Pd on Ta's site in amorphous Ta4N5 (mean over sites) was studied in r²SCAN (remark: a learned potential made the glass), where its QTAIM charge of Pd equals -0.07 e, its volume of the Bader basin of Pd equals 18.1 Å3, its m_Pd equals 0.0 μB and its d_min(Pd–X), X = any neighbouring atom equals 2.10 Å.
Within LDA, polar orthorhombic Hf0.5Zr0.5O2 with Si substituting for 6.25% of the cations (one Hf15Zr15Si2O64 quasi-random supercell as a single-domain (111) film, equibiaxial strain of -1%, Voigt axes set with 1 on the long axis and 3 on the polarization vector counted from the fluorite structure) (remark: not checked against measurements) is found to have an elastic tensor component C44 of 81 GPa, an elastic tensor component C55 of 65 GPa and an elastic tensor component C66 of 111 GPa.
Within HSE06 at r2SCAN's lattice, nitrogen at the oxygen position paired with calcium at the hafnium position in monoclinic HfO2 (charge +1, at a 3-fold site of O, C1 symmetry, local vibrational mode: the only one, mainly a stretch of O-N) (remark: its lab check passed, but had no case like this) is found to have a harmonic wavenumber of 1483 cm-1.
Pt9Cu3B5 [No. 189] (r²SCAN geometry) was studied in HSE06, where its specific Sharvin conductance, (0001) plane equals 0.498 ×10¹⁵ S/m², its specific Sharvin conductance, (10-10) plane equals 0.162 ×10¹⁵ S/m², its specific Sharvin conductance, (11-20) plane equals 0.160 ×10¹⁵ S/m² and its specific Sharvin conductance, (10-11) plane equals 0.467 ×10¹⁵ S/m².
H at a subsurface interstitial site of Mo(110) (H adlayer at 14.3 at./nm² (8 at./cell), most weakly held atom buried at its energetically preferred site 2.15–4.3 Å down, rest of the layer still on the surface) was studied in rev-vdW-DF2, where its maximum host displacement Δr_max due to all H atoms in the cell equals 0.13 Å and its total host strain energy E_strain from all H atoms in the cell equals 0.35 eV.
Within r2SCAN+rVV10, a surface O atom (bonded to Zn, and to Hf of the adsorbate; 0.6 Å above the adsorbate-free surface's top heavy atom) beside the adsorbed product of the step O-H* + HfCl4 → O-HfCl3* + HCl on hydroxylated wurtzite ZnO(0001), with 5.6 bridging OH per nm² (coverage 0.92 per nm²) (remark: the slab has an unscreened polarization field; the product may have lower forms) is found to have an oxygen–zinc bond length of 1.89 Å and a bond length between surface O and adsorbate Hf of 1.85 Å.
Ni3Sn-type LaAl3 [P63/mmc] (r2SCAN structure) was studied in r2SCAN with spin–orbit coupling, where its ρ₀λ product along a (constant mean free path approximation) equals 38.3 ×10⁻¹⁶ Ω m², its resistivity–mean free path product for transport along c, constant-λ approximation equals 12.9 ×10⁻¹⁶ Ω m² and its ratio λ/⟨σ⟩ of mean free path to direction-averaged conductivity (constant λ) equals 23.2 ×10⁻¹⁶ Ω m².
the Ruddlesden-Popper phase Sr3Ti2O7 ((001) film clamped to the lattice of SrVO3, space group Ccce) was studied in r2SCAN+rVV10 (remark: not checked against measurements), where its computed electronic band gap equals 2.50 eV.
Within ωB97M-V//ωB97X-D3(BJ), gaseous SiH2 (name: silylene) (remark: not checked against measurements) is found to have an EA_v of 0.94 eV and an anion vertical electron detachment energy (VEDE) of 0.96 eV.
Within HSE06-D3(BJ)//r2SCAN+rVV10, the reaction Al* + 3 F* + 2 CH3OH(g) → Al vacancy + AlF(OCH3)2(g) + 2 HF(g) at a top Al atom (originally bonded to 2 O and 2 F) on amorphous Al2O3 with 7.2 F per nm² (1.11 nm² cell) (remark: r2SCAN+rVV10 missed its lab check on which materials etch; one patch of a glass that a learned potential made; the surface is metastable, as it has a lower form) is found to have an overall reaction energy, normalized per atom removed of 4.16 eV.
B substituting for Al at the 180° domain wall on (21-30) in wurtzite AlN (charge state 0, one defect per 82 Å² of an IDB* kinked every 2½ cells, wall step displacing the kinks, +2% biaxial strain perpendicular to the polarization) was studied in LDA on r2SCAN+rVV10 geometries (remark: not checked against measurements), where its barrier to the wall stepping through the defect in the more favourable direction equals 0.656 eV, its energy barrier for the DW to step through the point defect, hard direction of motion equals 0.661 eV, its overall activation energy for the domain wall to cross the defect, easier direction equals 0.899 eV, its overall migration barrier of the domain wall past the defect in the harder direction equals 0.900 eV and its domain-wall motion barrier without the defect, for the same wall area equals 0.779 eV.
the gas-phase reaction cyclo[C(CH3)(SiCl3)CHCHCHCH] → cyclo[C(SiCl3)CHCHCHCH] + CH3 was studied in PBE0-D3(BJ) (remark: not checked against measurements), where its ΔrH(298 K) equals 292.1 kJ mol⁻¹ and its ΔS_rxn (298 K, 1 bar) equals 184 J/(mol K).
The reaction Ru(chd)(CO)3 → Ru(chd)(CO)2* + CO* (Ru(chd)(CO)3 = tricarbonyl(1,3-cyclohexadiene)ruthenium) at a full inhibitor layer of butanal (bound by butanal → C4H7O* + ½ H2; 3.8 per nm²), less one molecule per cell, on clean (0001) surface of ruthenium (1.57 nm² surface unit cell, gas-phase pressure of 10 Pa) was studied in transition-state theory on rev-vdW-DF2//r2SCAN+rVV10 (remark: not checked against measurements; from a constrained structure, not a true saddle; the inhibitors move aside, over an unknown barrier; the rate leaves out the wait in a deeper state, so may be far too fast; the top may be a constrained point on the way into the layer; with estimated vibrations), where its base-10 logarithm of the unimolecular rate constant from the adsorbed state in s⁻¹ at 250 °C equals 6.5.
Within transition-state theory on r2SCAN+rVV10, the reaction O-H* + Mo(C6H6)2 → O-Mo(C6H6)(C6H6·H)* at a full inhibitor layer of acetic acid (bound by AcOH + OH* → C2H3O2* + H2O; 3.4 per nm²) on OH-terminated amorphous SiO2 (4.1 OH nm⁻²) (1.45 nm² surface unit cell, gas-phase pressure of 10 Pa) (remark: not checked against measurements; one patch of a glass that a learned potential made; the slab has a lower form; with estimated vibrations) is found to have a log₁₀ of the Arrhenius prefactor for the surface reaction starting from the adsorbed state, in s⁻¹, at 250 °C of 12.0 and a base-10 logarithm of the unimolecular rate constant from the adsorbed state in s⁻¹ at 250 °C of -11.6.
Within r2SCAN on HSE06 geometries, interstitial copper paired with zinc on a lattice site in diamond cubic Si [No. 227] (charge 0, spin 1/2, about Cs symmetry, nucleus: Si with 4 Si at 2.35 to 2.36 Å, 3.86 Å from the atom with the most spin, mean of 2 alike) is found to have a net spin within the atom's Voronoi cell of 0.024 electrons.
Within r2SCAN with semicore states, an O atom (bonded to 1 Ga and 3 Zn at 1.89 to 2.31 Å) in low-density amorphous InGaZnO4 (5.53 g/cm³) (melt-quench model no. 2, without defects) (remark: such values missed their lab check; a learned potential made the glass) is found to have a C_Q (e²qQ/h) of ¹⁷O of 3.97 MHz.
Within r²SCAN, Be and Sn co-doped wurtzite AlN (12.5% and 12.5% of cation sites, respectively) (zero pressure, one Al36Be6Sn6N48 SQS) (remark: not checked against measurements) is found to have an a-axis lattice parameter of 3.130 Å and a c-axis length of 5.011 Å.
HN(CH3)2(ads) → N(CH3)2(ads) + H(ads) on Al-terminated γ-TiAl(110) was studied in rev-vdW-DF2 (remark: this method missed its lab check), where its Ea from the adsorbed reactant equals 1.06 eV and its Ea,app (from the gas-phase reactant) equals -0.09 eV.
Within r2SCAN-D4//ωB97X-D3(BJ), the TeCl⁺ + NCO⁻ channel in the electron-impact ion-pair dissociation of gas-phase TeCl(NCO) (remark: not checked against measurements) is found to have a thermochemical reaction threshold ΔE(0 K) of 7.82 eV.
gas-phase negative ion formation via e⁻ + NbOF → NbO⁻ + F was studied in B2GP-PLYP-D3(BJ)//ωB97X-D3(BJ) (remark: not checked against measurements; spin-contaminated), where its thermochemical reaction threshold ΔE(0 K) equals 4.77 eV.
Co-substituted Pbca Hf0.5Zr0.5O2 (antipolar orthorhombic), Co/(all cations) = 3.12%, compensating O vacancy site fraction = 1.56% (zero pressure, one Zr16Hf15CoO63 SQS) was studied in r2SCAN+rVV10 (remark: not checked against measurements), where its shortest pseudocubic lattice parameter equals 5.009 Å, its second-longest pseudocubic lattice parameter equals 5.076 Å and its pseudocubic long-axis length equals 5.234 Å.
Within PBE0-D3(BJ)//ωB97X-D3(BJ), the gas-phase dissociative electron attachment e⁻ + iPrNH2 → CH3CHNH2 + CH3⁻ (parent molecule: isopropylamine) (remark: not checked against measurements) is found to have a thermochemical reaction threshold ΔE(0 K) of 3.41 eV.
Within B3LYP-D4/C-PCM, the first intermediate in the aqueous cleavage of the Si-N bond of SiF3-N(SiH3)2 (a cluster model of silicon nitride) by water (helped by NH4⁺) (3 further explicit waters, etchant at 1 mol/L, associative path; at this point: adduct) is found to have a Si-N bond distance (bond to the leaving group) of 1.734 Å, a d(Si–O) of the new bond of 1.734 Å and an angle subtended at the central atom by the added group and the leaving group of 123 deg.
As on O's site in β-Ga2O3 [C2/m] (on the O site with 3 Ga neighbours at a mean 1.87 Å, net spin 0 μB at charge +1 and 1 μB at charge 0, in a metastable form at charge 0) was studied in DD-r2SCAN (remark: one charge is never the lowest (negative U); the host also self-traps holes; from an extrapolated curve; such barriers missed their lab check, and real ones can be far lower), where its activation barrier for capture of a hole at charge 0, Marcus model equals 0.78 eV.